Calculated properties

Pt(111), with a quarter layer of O in fcc hollows (2×2), band of the antisymmetric Pt-O stretch of O bonded to three Pt (8 modes per cell), in-plane cell area of 1.1 nm²
functional: PBEsol
average length of the stretching bonds: 2.020 Å

Si(100)-(2×1), with one H on each dimer atom, band of the Si-H stretch of SiH bonded to three Si (2 modes per cell) at the reacting site before the step Si-H* + HfBr4 → Si-HfBr3* + HBr, 1.2 nm² cell
functional: PBEsol
average length of the stretching bonds: 1.506 Å

fluorinated α-Al2O3(1-102), with 8.2 terminal F and 8.2 bridging F per nm², band of the Al-F stretch of F bonded to Al (the lower in wavenumber of 2 such; 9 modes per cell), in-plane cell area of 1.2 nm²
functional: r2SCAN+rVV10
average length of the stretching bonds: 1.625 Å
Cartesian spring constant between the bonded atoms along the internuclear axis: 31.3 eV/Å²

hydroxylated α-cristobalite SiO2(101) (single silanols, 4.9 OH/nm²), band of the Si-O stretch of OH bonded to Hf and Si (mixed with the motion of the slab's own bonds; one mode per cell) at the reacting site before the step Hf-O-H* + SiH3(NiPr2) → Hf-O-SiH3* + HNiPr2 (earlier: HfCl4 binds at O-H and loses Cl as HCl, then H2O replaces the grafted group's Cl with OH, releasing HCl (three times)), in-plane cell area of 1.6 nm²
functional: r2SCAN+rVV10
average length of the stretching bonds: 1.668 Å
Cartesian spring constant between the bonded atoms along the internuclear axis: 19.9 eV/Å²
contribution of the assigned motion to the band: 41 %

bare monoclinic HfO2 (-111) slab, band of the C-H stretch of CH3 bonded to N (mixed with the symmetric C-H stretch of CH3 bonded to Si; the 2nd highest in wavenumber of 3 such; one mode per cell) at the reacting site after the step SiMe3(NMe2) → SiMe3* + NMe2*, in-plane cell area of 1.3 nm²
functional: PBEsol
remark: the product may have lower forms
average length of the stretching bonds: 1.105 Å

amorphous Si3N4 with 4.3 F and 4.3 NH per nm², band of the Si-F stretch of F bonded to Si (mixed with the Si-N stretch of NH bonded to two Si; motion of the slab's own bonds; the higher in wavenumber of 2 such; 2 modes per cell), in-plane cell area of 1.2 nm²
functional: r2SCAN+rVV10
remark: one small patch, and a learned potential made the glass
average length of the stretching bonds: 1.586 Å
Cartesian spring constant between the bonded atoms along the internuclear axis: 30.7 eV/Å²
contribution of the assigned motion to the band: 54 %

AlN(10-10) slab with a single H adsorbed on every top-layer N and a single NH2 on every top-layer Al, band of the free N-H stretch of hydrogen-bonded NH2 bonded to Al (one mode per cell) at the reacting site after the step N-H* + HfCl4 → N-HfCl3* + HCl, in-plane cell area of 0.9 nm²
functional: rev-vdW-DF2
remark: the product may have lower forms
average length of the stretching bonds: 1.020 Å